{"formula": "Ru self-diffusion along the Σ13 (31-40)[0001] symmetric tilt grain boundary in hcp Ru", "xc": "r2SCAN", "remark": "this method missed its lab check", "activation energy for diffusion along [0001] (including any defect formation energy) [eV]": 2.51, "activation energy for diffusion along [5-720] (including any defect formation energy) [eV]": 2.67}
{"formula": "Cl segregated at the Σ3 (111)[1-10] symmetric tilt grain boundary in fcc Rh", "case": "most stable site, one solute atom per 0.75 nm²", "xc": "r2SCAN", "distance between the chlorine solute and its closest rhodium neighbor [Å]": 2.35, "Bader charge of solute Cl [e]": -0.40, "Voronoi polyhedral volume of the Cl solute atom [Å3]": 14.2}
{"formula": "monoclinic HfO2", "sg": "P21/c", "case": "vanadium (V, which isn't a vacancy) on Hf's site, net spin 1 μB at charge 0 and 2 μB at charge -1", "xc": "DD-r²SCAN", "configuration coordinate displacement ΔQ for the 0/-1 transition [amu^½ Å]": 2.11, "largest shift in atomic position between the relaxed 0 and -1 charge states [Å]": 0.14}
{"formula": "hydroxylated m-ZrO2(-111) with 4.5 bridging OH/nm²", "case": "reaction [C6H5N]H* + HfCl4 → [C6H5N]HfCl3* + HCl at a full inhibitor layer of aniline (bound by aniline + OH* → C6H6N* + H2O; 2.3 per nm²), less one molecule per cell,, 1.33 nm² cell", "xc": "rev-vdW-DF2//r²SCAN+rVV10", "remark": "not checked against measurements; a higher saddle may lie on the way; from a constrained structure, not a true saddle", "transition-state energy relative to the separated reactants [eV]": -0.97, "activation barrier from the adsorbed state [eV]": 1.47}
{"formula": "GeCl4 adsorbed on TiN(111), with a full layer of NH in the places of the next N", "case": "coverage 1.08 per nm², reacted: split into GeCl3 (unbound) and Cl (on Ti), 1 Ge-Cl bond opened", "xc": "r²SCAN+rVV10", "remark": "not checked against measurements; an idealized termination; other products may be lower", "reactive adsorption energy relative to the gas-phase molecule (negative = exothermic) [eV]": -1.69}
{"formula": "shorted metal-ferroelectric-metal structure of Pca2_1 HfO2(001) with B-terminated TiB2(0001) as top and bottom electrodes", "case": "8 cation planes thick, AlB2-type TiB2 strained to fit the film, abrupt single-domain model, polarization counted from cubic fluorite", "xc": "r²SCAN+rVV10", "remark": "not checked against measurements", "algebraically smaller principal strain of the electrode made commensurate with the film (compression negative) [%]": -0.5, "electrode ε_1 (higher principal value, matched to film, tensile +) [%]": -0.3}
{"formula": "clean (11-20) surface of AlN", "case": "neutral Ge atom on Al's site, 1.07 nm² cell", "xc": "r²SCAN+rVV10", "remark": "its k-points omit Γ, so the gap may be too wide; the reference has a trapped carrier, so it depends on that one's depth", "highest occupied level of the slab (with Ge in the top atomic layer, relative to vacuum) [eV]": -4.87, "lowest unoccupied level of the slab (with Ge in the top atomic layer, relative to vacuum) [eV]": -3.27, "highest occupied level of the slab (with Ge in the second atomic layer, relative to vacuum) [eV]": -3.37, "lowest unoccupied level of the slab (with Ge in the second atomic layer, relative to vacuum) [eV]": -2.46}
{"formula": "amorphous Ga-Zn oxide (Ga:Zn = 2:1)", "case": "O atom (bonded to 2 Ga and 1 Zn; 3.80 Å from the defect) at an O vacancy (charge 0; the missing O was bonded to 1 Ga and 2 Zn; nearest metals Zn at 1.3 Å, Ga at 1.8 Å, Zn at 2.8 Å, Ga at 3.0 Å and Zn at 3.1 Å)", "xc": "HSE06 on r²SCAN geometries", "remark": "such values missed their lab check; a learned potential made the glass; includes a lasting rearrangement of the glass", "oxygen-17 quadrupolar coupling C_Q [MHz]": 4.86}
{"formula": "diamond cubic Si", "sg": "Fd-3m", "case": "complex of Al at a substitutional site and interstitial C, charge 0, spin 1/2, about C2v symmetry, nucleus: Al with 1 C at 1.88 Å and 2 Si at 2.35 Å, part of the defect, 1.88 Å from the atom with the most spin", "xc": "PBEsol on HSE06 geometries", "remark": "the isotropic part lacks core polarization", "²⁷Al Fermi contact coupling A_iso [MHz]": -19.7, "axial hyperfine coupling constant b of ²⁷Al with A∥ = a + 2b [MHz]": 0.67}
{"formula": "NiNbP", "sg": "Pnma", "case": "r2SCAN structure, axes b < a < c", "xc": "PBEsol", "average Fermi velocity [×10⁵ m/s]": 3.66}
{"formula": "corundum (Al2O3)", "case": "Fe-on-Al substitution, net spin 4 μB at charge -1 and 3 μB at charge -2", "xc": "r2SCAN", "remark": "such values missed their lab check", "E(q = -1, R_eq of q = -2) − E(q = -1, R_eq of q = -1) [eV]": 1.16, "electron–phonon coupling strength (Huang–Rhys factor) in charge state -1, from the geometry of charge state -2": 18, "ħΩ (charge -1, -1/-2 configuration coordinate) [meV]": 54, "E(q = -2, R_eq of q = -1) − E(q = -2, R_eq of q = -2) [eV]": 1.07, "electron–phonon coupling strength (Huang–Rhys factor) in charge state -2, from the geometry of charge state -1": 17, "ħΩ (charge -2, -1/-2 configuration coordinate) [meV]": 51}
{"formula": "Pt", "sg": "Fm-3m", "case": "N_i migration", "xc": "r²SCAN+rVV10 + harmonic transition-state theory on rescaled r²SCAN geometries and vibrations", "remark": "the same calculation in r2SCAN missed its lab check on diffusivities; run without spin, though r2SCAN would give the crystal moments", "log₁₀ D (D in m²/s) at 100 °C": -30.6, "log₁₀ D (D in m²/s) at 400 °C": -19.7, "log₁₀ D (D in m²/s) at 800 °C": -14.6, "activation energy for diffusion from the Arrhenius slope at 400 °C [eV]": 1.81, "log10 of the diffusion pre-exponential factor D_0 (m²/s) at 400 °C": -6.2}
{"formula": "initially bare amorphous InGaZnO4, after replacing 1.7 O per nm² by 2 F each", "case": "removal of one surface atom as ZnF2(g), 1.16 nm² cell", "xc": "rev-vdW-DF2//r²SCAN+rVV10", "remark": "not checked against measurements; an upper bound; one patch of a glass that a learned potential made", "energy cost of removal at the easiest site found, with any ligands abstracted from the surface [eV]": 3.49}
{"formula": "the gas-phase dissociative ionization e⁻ + IrMeCl2 → IrMeCl⁺ + Cl + 2 e⁻", "xc": "ωB97M-V//ωB97X-D3(BJ)", "remark": "not checked against measurements", "thermochemical threshold E_th(0 K) [eV]": 12.19}
{"formula": "In-Ga-Zn oxide (amorphous, 1:1:4 metal atomic ratio)", "case": "In atom (neighbours O at 2.07, 2.08, 2.18, 2.19 and 2.23 Å; nearest metal Zn at 2.98 Å; 4.87 Å from the defect) at an O vacancy (charge +1; the missing O was bonded to 4 Zn; nearest metals Zn at 2.0 Å, Zn at 2.1 Å, Zn at 2.2 Å, Zn at 3.2 Å and Zn at 3.3 Å)", "xc": "LAK on r²SCAN geometries", "remark": "not checked against measurements; a learned potential made the glass; the isotropic part lacks core polarization; this form is never the stable one in HSE06", "a_iso(¹¹⁵In) [MHz]": 55.8, "¹¹⁵In A-tensor principal value (smallest by absolute value) [MHz]": 53.9, "¹¹⁵In hyperfine interaction along the principal axis of second-strongest coupling [MHz]": 54.2, "largest-magnitude principal value of the ¹¹⁵In hyperfine tensor [MHz]": 59.3}
{"formula": "the gas-phase reaction InMe2(GeH3) → InMe2 + GeH3", "xc": "a collision-limit estimate on ωB97M-V//PBE0-D3(BJ)", "remark": "not checked against measurements", "log₁₀ of the upper-bound high-pressure-limit rate coefficient in s⁻¹ at 200 °C": -10.9, "log₁₀ of the upper-bound high-pressure-limit rate coefficient in s⁻¹ at 300 °C": -6.0, "log₁₀ of the upper-bound high-pressure-limit rate coefficient in s⁻¹ at 400 °C": -2.6}